At the r2SCAN ΔSCF on r2SCAN+rVV10 geometries level, a C atom (in C5O5W; bonded to O and W; C-O 1.14 Å, C-W 2.05 Å; one of 4 alike) of the adsorbed product of the step W(CO)6 → W(CO)5* + CO on α-cristobalite SiO₂(101) surface with 4.9 single silanol groups per nm² (coverage = 0.61/nm2) (remark: its lab check passed, but had no case like this; the product may have lower forms) shows a core-level C 1s binding energy (from the vacuum level of the adsorbate-free surface, calibrated to one measured line) of 292.37 eV.